Calculated properties

formula & space group & theory & volume per atom [Å3/atom] \\
\hline
trigonal Ti$_{3}$Ta$_{3}$Al$_{2}$C$_{4}$ & P$\bar{3}$m1 & DFT (PBEsol) & 13 \\
trigonal Ti$_{2}$CN & P$\bar{3}$m1 & GFN1-xTB (tight binding) & 10 \\